Simulation summary

When a (10-11) film of Fe4Ni (about 8 Å thick ({733} on the underlying cubic axes), with Ru for the outermost Fe) is calculated with GAM, the net spin moment is 2.17 μB/atom.